PBEsol run on 8-formula-unit perovskite SrTiO3 cell containing 1 Y in place of Ti and 1 H on interstitial sites, lowest arrangement found, stress-free, space group P1, pseudocubic axes a ≤ b ≤ c (remark: the same calculation in r2SCAN+rVV10 missed its lab check; the cell is polar, so this may be a frozen ferroelectric's response; omits the quantum motion that keeps real SrTiO3 non-polar) finished: wavenumber of the soft transverse optical phonon polarised along a = 197 1/cm, soft-mode wavenumber along b = 127 1/cm, soft TO mode frequency for E ∥ c = 53 1/cm, soft-mode fraction of the ionic dielectric constant along a = 0.18, fraction of the b-axis ionic permittivity due to the soft mode = 0.13, fractional soft-mode contribution to ε_ion along c = 0.20